First-principles data

| Compound | Symmetry | Case | Functional | Remark | Zirconium-91 principal hyperfine coupling (smallest in magnitude) [MHz] | ⁹¹Zr principal hyperfine coupling constant of intermediate magnitude [MHz] | Largest-magnitude principal value of the ⁹¹Zr hyperfine tensor [MHz] |
|---|---|---|---|---|---|---|---|
| monoclinic ZrO2 | P21/c | Al on Zr's site next to F on O's site, charge +1, spin 1/2, on the O site with 3 Zr at a mean 2.09 Å, about C1 symmetry, nucleus: Zr with 7 O at 2.03 to 2.32 Å, 2.13 Å from the atom with the most spin | HSE | a lower, rearranged state exists; the isotropic part is numerically unsure by about 3 MHz; the isotropic part lacks core polarization | 12.7 | 13.7 | 14.9 |
| HZO | Pc | (Ti_Hf + Sr_Hf) complex, polar orthorhombic phase, Hf and Zr in alternate (001) planes, charge -1, spin 1/2, about C1 symmetry, nucleus: Zr with 7 O at 2.02 to 2.30 Å, 3.97 Å from the atom with the most spin | HSE | this charge is never the stable one; the isotropic part is numerically unsure by about 3 MHz; the isotropic part lacks core polarization | -13.4 | -13.7 | -29.4 |